Calculated properties

- initially bare CoSi2(111), ending in a Si-Co-Si trilayer, after adsorbing 16.4 F per nm², reaction 1/2 F2(g) → F(surface), 1.10 nm² supercell: RPBE//r²SCAN+rVV10 (remark: not checked against measurements; a rebuilt layer, which a real surface needn't reach; r2SCAN+rVV10's magnetism here may be an artefact) mean differential reaction energy over the range from zero to this coverage -3.63 eV, avg. reaction energy, initial coverage 12.8 nm⁻², final coverage as stated -3.30 eV
- bare (110) face of tungsten, ethanol adsorbed, surface cell area 1.13 nm²: RPBE//r²SCAN+rVV10 (remark: not checked against measurements) adsorption energy for molecular (undissociated) adsorption, negative if favourable -0.25 eV